| formula | space group | system | functional | Ta site moment, m(Ta) [Bohr magnetons] |
|---|---|---|---|---|
| Nb | Im-3m | Ta on Nb's site, 108-site supercell | r²SCAN | 0.00 |